Computed values

When a (110) slab of MnFe2Co (Pmm2, orthorhombic) (10.2 Å film) is calculated with DFT-r2SCAN (remark: doubtful), the spin polarisation in the vicinity of the Fermi level is -42.34 %.